{"formula": "Mo(C₆H₆)(CO)* dissociation into Mo(C₆H₆)* and CO* on Mo(110)", "xc": "harmonic transition-state theory on rev-vdW-DF2", "remark": "this method missed its lab check on barriers; close to its periodic image, so may depend on the cell's size; an earlier saddle may be higher", "log10 of the forward rate constant in s⁻¹ (200 °C)": 6.3, "log10 of the forward rate constant in s⁻¹ (300 °C)": 7.6, "log10 of the forward rate constant in s⁻¹ (400 °C)": 8.5}
{"formula": "reaction Ru(EtCp)(dmpd)* → Ru(EtCp)* + dmpd* on Ru(0001)", "case": "dmpd: 2,4-dimethylpentadienyl", "xc": "harmonic transition-state theory on r²SCAN+rVV10//rev-vdW-DF2", "remark": "the same calculation in rev-vdW-DF2 missed its lab check on barriers; an adsorbed state has a lower form, perhaps behind a barrier; only an estimate, as no saddle converged", "log10 of the forward rate constant in s⁻¹ (200 °C)": 4.3, "log10 of the forward rate constant in s⁻¹ (300 °C)": 5.8, "log10 of the forward rate constant in s⁻¹ (400 °C)": 6.8}
{"formula": "the reaction RhO(Cp)* → RhO* + (Cp)* on Rh(111)", "xc": "harmonic transition-state theory on optB88-vdW//rev-vdW-DF2", "remark": "the same calculation in rev-vdW-DF2 missed its lab check on barriers; DFT didn't follow the whole path", "log10 of the forward rate constant in s⁻¹ (200 °C)": 3.7, "log10 of the forward rate constant in s⁻¹ (300 °C)": 5.2, "log10 of the forward rate constant in s⁻¹ (400 °C)": 6.3, "log10 of the backward rate constant in s⁻¹ (300 °C, per site at unit coverages)": 6.9}